{"compound": "ZrS2I2", "space_group": "C2/m", "system": "neutral Zr-on-S antisite (site 1 of 2), 30-atom cell", "method": "r²SCAN", "total spin magnetic moment of the cell [Bohr magnetons]": 2, "largest on-site spin moment [Bohr magnetons]": 0.904}
{"compound": "Mg3PdAl3Ge2", "space_group": "P-62m", "system": "As substituting for Ge, 25% As", "method": "DFT-LDA", "N(E) within ~0.4 eV of EF [states/eV per atom]": 0.228}
{"compound": "tetragonal In3Sc2Sr", "space_group": "P4/mmm", "system": "silver incorporated on the indium sublattice (Ag_{In}) (14-fold site), 1 of 12 replaced", "method": "r²SCAN", "a-axis length [angstrom]": 3.644, "unit-cell edge length c [angstrom]": 11.45, "average distance from the dopant site to its 14 nearest neighbors [angstrom]": 3.262, "lattice volume change on a per-atom basis [%]": -0.950}
{"compound": "monoclinic Pb7S2Se5", "space_group": "C2/m", "system": "bismuth incorporated on the sulfur sublattice (Bi_{S}), 1 of 6 replaced", "method": "r²SCAN", "a-axis length [angstrom]": 7.523, "unit-cell parameter b [angstrom]": 4.344, "unit-cell edge length c [angstrom]": 24.95, "average distance from the dopant site to its 6 nearest neighbors [angstrom]": 3.148, "lattice volume change on a per-atom basis [%]": 1.124}
{"compound": "orthorhombic AlTi3V2", "space_group": "Cmmm", "method": "r2SCAN+D3(BJ)", "average volume per atom [A^3/atom]": 15.1}
{"compound": "tetragonal LiSe2Tl", "space_group": "I-42d", "system": "(1 1 0) surface, d_slab = 10.5 Å", "method": "r²SCAN", "surface formation energy [J/m²]": 0.36}
{"compound": "rhombohedral Ge4NiPd2", "space_group": "R-3m", "method": "optPBE-vdW", "N(E) within ~0.2 eV of EF [states/eV per atom]": 0.407}
{"compound": "Ba3FeSn2O9", "space_group": "P-3m1", "system": "neutral Ba vacancy (site 1 of 2), 30-atom cell", "method": "vdW-DF-cx", "N(E) within ~0.4 eV of EF [states/eV per atom]": 0.319, "spin polarisation in the vicinity of the Fermi level [%]": -1.61, "total spin magnetic moment of the cell [Bohr magnetons]": 6.681, "largest on-site spin moment [Bohr magnetons]": 2.504}
{"compound": "tetragonal Al5GaSr", "space_group": "P4mm", "method": "optB88-vdW", "remark": "doubtful: it includes the strain energy of another functional's geometry", "energy of mixing ΔE_mix (reference states: SrGa6 and SrAl6, both in space group P4/mmm) [meV per atom]": -22.65}
{"compound": "orthorhombic Ge2MoSi2W", "space_group": "Amm2", "system": "zirconium incorporated on the tungsten sublattice (Zr_{W}), 1 of 6 replaced", "method": "MACE-MPA-0 (machine-learned potential)", "substitution energy E_sub [eV]": -0.39}
{"compound": "monoclinic MoSe2Te2W", "space_group": "Cm", "method": "optB88-vdW", "direction-averaged hole mass mh (harmonic mean) [m_e]": 1.597}
{"compound": "Ca2O3Sc", "system": "(001)-oriented film, parent-cubic {110} orientation, thickness of about 10 Å, with replacement of the outermost calcium by magnesium", "method": "HSE", "calculated electronic band gap [eV]": 0.00}
{"compound": "rhombohedral PPt6Y2", "space_group": "R-3m", "method": "r²SCAN", "N(E) within ~0.2 eV of EF [states/eV per atom]": 0.315}
{"compound": "Y6Ni3PtAg6", "space_group": "P-6", "method": "GGA-PBEsol", "average volume per atom [A^3/atom]": 20.0}
{"compound": "tetragonal GeMgN2", "space_group": "I-42d", "system": "(1 1 0) surface, d_slab = 8.3 Å", "method": "PET-OMAD-S (machine-learned potential)", "surface formation energy [J/m²]": 1.83}
{"compound": "Co2Ag2Cu", "system": "(001) film, about 11 Å thick (on the ordered crystal's own axes), with In for the outermost Ag", "method": "GGA-PBEsol", "total magnetic moment per atom [μ_B/atom]": 0.63}
{"compound": "monoclinic FeP4Ru", "space_group": "P2/m", "method": "MS-B86bl", "calculated maximum bandgap in the neighbourhood of the Fermi energy [eV]": 0.537, "calculated E_gap (HOMO-LUMO) [eV]": 0.537}
{"compound": "monoclinic Ag2HgS3SnTe", "space_group": "Cm", "system": "neutral missing tin atom (v_{Sn}), 32-atom simulation cell, with respect to the elemental phases", "method": "PET-OMat-S (machine-learned potential)", "ΔEf [eV]": 2.05}
{"compound": "hexagonal CuGa2Mg6", "space_group": "P-62m", "system": "neutral missing magnesium atom (v_{Mg}) (13-fold site), 27-atom supercell", "method": "HISS", "N(E) within ~0.4 eV of EF [states/eV per atom]": 0.293}
{"compound": "monoclinic AsSSe6Sn3Ti", "space_group": "Cm", "system": "near pair", "method": "HSE06+D3(BJ)", "N(E) within ~0.4 eV of EF [states/eV per atom]": 0.193}
{"compound": "trigonal GeSe3Sn2", "space_group": "P3m1", "system": "(11-20) surface, d_slab = 6.2 Å", "method": "HSE", "calculated electronic band gap [eV]": 0.99}
{"compound": "cubic CoRhTaZn", "space_group": "F-43m", "system": "neutral missing zinc atom (v_{Zn}), 32-atom supercell", "method": "PBEsol+DMFT", "long-time d-shell moment in the paramagnet (maximum over sites) [Bohr magnetons]": 0.441, "largest unscreened (instantaneous) d-shell local moment [Bohr magnetons]": 1.466}
{"compound": "monoclinic CuKMgS2", "space_group": "P2/c", "system": "neutral antisite copper on the magnesium sublattice (Cu_{Mg}), 40-atom simulation cell, with respect to the elemental phases", "method": "GGA-PBEsol", "remark": "doubtful: it relaxed to a cell whose proportions differ from the given one's by over 8%", "ΔEf [eV]": 2.72}
{"compound": "tetragonal ordered Hg0.5Zn0.5S", "space_group": "P-4m2", "system": "chlorine incorporated on the sulfur sublattice (Cl_{S}), 1 of 16 replaced", "method": "vdW-DF3-opt1", "remark": "doubtful: it includes the strain energy of another functional's geometry", "substitution energy E_sub [eV]": 0.29}